DFT results

Er3Fe13C2 [P6/mmm] was studied in DFT (PBE), where its lattice constant a equals 5.021 Å and its unit cell dimension c equals 10.73 Å.

Cu2GaAl2 [P3m1, #156] (pressurized to 2 GPa) was studied in LDA (VWN), where its DOS within ~0.2 eV of E_F equals 0.305 states/eV per atom.